Simulation summary

[LAK on r2SCAN geometries] crystalline GaAs (F-43m) containing 6.25 Si_Ga impurities per hundred Ga sites (1.4×10²¹ cm⁻³), neutral dopants arranged periodically, fixed undoped r2SCAN cell, without spin-orbit interaction (remark: not checked against measurements): rigid-band EF − E_CBM of the pure host at equal electron concentration = 0.701 eV, N(EF) of the undoped host with rigid bands filled to the same electron concentration = 8.1e+21 per eV per cm³
[r2SCAN+rVV10] (111)-oriented polar orthorhombic Hf0.5Zr0.5O2 (space group Pca2_1) between short-circuited (0001)-oriented ruthenium electrodes, 6 cation planes thick, ordered alloy, hcp Ru strained to fit the film, abrupt single-domain model, polarization counted from cubic fluorite, with Nb in place of all the outermost cations and 1/2 O added for each outermost cation at its top interface, polarized toward the top interface, at the interface that the polarization points toward (remark: not checked against measurements; the film became distorted at an interface; the film reconstructed here): interfacial separation (outermost film cations to first electrode plane) = 2.81 angstrom, corrugation of the electrode plane nearest the film = 0.17 angstrom, QTAIM charge per unit area on the closer half of the electrode = 1.48 e/nm², average net Bader charge of the outermost O in the film = -1.15 e, maximum protrusion of film oxygen beyond the film's outermost cations = 0.96 angstrom
[scalar-relativistic r2SCAN] pair of neutral Zn and Os atoms in vacuum, lowest electronic state found, unrestricted calculation: expectation value of S² at a separation of 0.35 Å = 0.00, expectation value of S² at a separation of 0.4 Å = 0.00, expectation value of S² at a separation of 0.45 Å = 0.00, expectation value of S² at a separation of 0.5 Å = 0.00, expectation value of S² at a separation of 0.6 Å = 0.00, expectation value of S² at a separation of 0.7 Å = 0.00
[r2SCAN with HSE06 band edges] zircon-type hafnium silicate, carbon substitutional on oxygen: ZPL energy for electron capture by the 0 charge state = 3.67 eV, E_rel (e⁻ capture at q = 0) = 1.09 eV, average phonon energy for electron capture in charge state 0 = 71 meV, Huang–Rhys factor (lower bound) for electron capture in the 0 charge state = 15.4, classical barrier for nonradiative electron capture in the 0 charge state = 1.53 eV, PL band width W(300 K) for electron capture by the 0 state = 0.70 eV
[r2SCAN + T-matrix and Boltzmann transport] AlSb (F-43m), In on Al's site, neutral, 1e20 defects/cm³ (remark: this method missed its lab check): LTC at 300 K with the defect modelled solely by its mass difference ΔM = 35.4 W m⁻¹ K⁻¹, phonon thermal conductivity at 300 K with defect-induced force-constant changes but no mass difference = 51.5 W m⁻¹ K⁻¹
[HSE06 on r2SCAN+rVV10 geometries] rs-GaN with 33.3 cation% Mg and 16.7 cation% Ta, fully relaxed Ga24Mg16Ta8N48 supercell, one special quasi-random structure (remark: not checked against measurements): valence band edge relative to the wurtzite VBM, with levels aligned at the anions = -0.43 eV, conduction band minimum relative to that of the wurtzite phase, anion-aligned = -0.53 eV
[transition-state theory on r2SCAN+rVV10] vitreous Ta2O5, reaction Ta-O + NH3 → Ta-NH2 + H-O of one molecule with one Ta-O bond, one scissile bond of 2.04 Å selected for a low-lying transition state, with 6 O around the target Ta and 2 Ta around the leaving O, whose other bond is at 110° to it (remark: not checked against measurements; a learned potential made the glass; other bonds change too; may be several orders of magnitude too high; the search is unsure in glasses with a metal; includes the molecule's move from another atom, where it may react more easily; the attacked bond doesn't fully break; no tunnelling or back reaction): intrinsic rate constant at 25 °C with the molecule in place at the bond (log10 of the value in s⁻¹) = 3.0
[hybrid DFT (HSE06)] ZnO (zinc oxide), gold substitutional on zinc, charge 0, spin 1/2, about Cs symmetry, nucleus: O with 4 Zn at 1.97 to 2.00 Å, 5.31 Å from the atom with the most spin: ¹⁷O CQ = -0.38 MHz, η_EFG = 0.08, net spin within the atom's Voronoi cell = 0.007 electrons, p contribution to the site's PAW-sphere spin magnetisation = 0.007 electrons
[DFT-LDA] zirconium-doped wurtzite AlN (6.25% of the cation sites) with 2.08% compensating cation vacancies, (0001) epitaxial film, -3% biaxial strain, alloy modeled by one Al44Zr3N48 SQS (remark: not checked against measurements): piezoelectrically stiffened longitudinal sound velocity along the c axis = 10.31 km/s
[ωB97X-D3(BJ)] gaseous AuMe⁺, doublet, cation of: methylgold: distance between the gold and carbon atoms = 2.069 angstrom
[PBEsol on HSE06 geometries] AlN (aluminum nitride), missing nitrogen atom, charge +2, spin 1/2, about C3v symmetry, nucleus: Al with 3 N at 1.82 Å, 3.66 Å from the atom with the most spin: ²⁷Al quadrupolar coupling constant = 27.1 MHz, net spin within the atom's Voronoi cell = 0.074 electrons
[HSE06 + Boltzmann transport with a constant mean free path] Ir2P (diiridium phosphide) (Fm-3m), cell and coordinates from the r²SCAN meta-GGA (remark: the same calculation in r2SCAN missed its lab check; the lattice has imaginary phonons at 295 K in one or more functionals): low-field ordinary Hall constant at 295 K (positive if hole-like) = 2.28 ×10⁻¹⁰ m³/C
[transition-state theory on HSE06-D3(BJ)//r2SCAN+rVV10] amorphous Al2O3 with 7.2×10¹⁴ OH/cm², reaction O-H* + InCp → O-In* + CpH (InCp = (cyclopentadienyl)indium), 1.11 nm² surface unit cell, gas-phase pressure of 10 Pa (remark: r2SCAN+rVV10 missed its lab check on sticking probabilities; one patch of a glass that a learned potential made; the adsorbed molecule has a nearly broken bond; the slab has a lower form): kB T² d ln k/dT for the reaction from the adsorbed state at 250 °C = 0.72 eV, log10[k(250 °C)/s⁻¹] for the adsorbed precursor state reacting = 6.2
[scalar-relativistic CCSD(T)] an isolated pair of neutral Cl and As atoms, lowest electronic state found, relative to the separate atoms (remark: not checked against measurements): interaction energy at a separation of 0.9 Å = 146.1 eV, interaction energy at a separation of 1 Å = 97.00 eV, interaction energy at a separation of 1.1 Å = 63.53 eV, interaction energy at a separation of 1.2 Å = 40.47 eV, interaction energy at a separation of 1.3 Å = 24.83 eV, interaction energy at a separation of 1.4 Å = 14.43 eV
[r2SCAN+rVV10] free-standing HfO2 slab (parent phase: polar orthorhombic Pca21, orientation: (111), cation layers: 5), polarized along c, with NH2⁻ and H⁺ bound to the positive and negative surfaces respectively, each at a coverage of 1 per 45 Å² (remark: not checked against measurements): ⟨q_Bader⟩ of cations in cation layer 1 (numbered from the surface that P points to) = 2.63 e, ⟨q_Bader⟩ of cations in cation layer 2 (numbered from the surface that P points to) = 2.66 e, ⟨q_Bader⟩ of cations in cation layer 3 (numbered from the surface that P points to) = 2.67 e, ⟨q_Bader⟩ of cations in cation layer 4 (numbered from the surface that P points to) = 2.67 e, ⟨q_Bader⟩ of cations in cation layer 5 (numbered from the surface that P points to) = 2.64 e
[RPBE//rev-vdW-DF2] splitting of chemisorbed SiFI3 into adsorbed SiFI2 and an iodine adatom on Si-terminated C54-type TiSi2(111) (remark: not checked against measurements): surface reaction energy ΔE, each adsorbate in its own cell = -1.06 eV